{"compound": "rhombohedral Zr₂PtZn₁₆", "space_group": "R3m", "method": "r2SCAN", "plasma frequency [eV]": 3.65, "rms Fermi velocity [×10⁵ m/s]": 5.19, "resistivity times mean free path [×10⁻¹⁶ Ω m²]": 20.3, "lowest plasma frequency [eV]": 3.51, "highest plasma frequency [eV]": 3.71, "resistivity times mean free path along best axis [×10⁻¹⁶ Ω m²]": 19.1}